Calculated properties

| Compound | System | Method | Remark | Energy change on reactive adsorption of the gas-phase molecule (negative if exothermic) [eV] |
|---|---|---|---|---|
| MoOCl4 adsorbed on silicon (100)-(2×1) terminated with one H per dimer atom | coverage 0.85 per nm², reacted: split into MoCl4 (on H) and O (on Si), 1 Mo-O bond opened | r2SCAN+rVV10 | not checked against measurements; other products may be lower | -2.23 |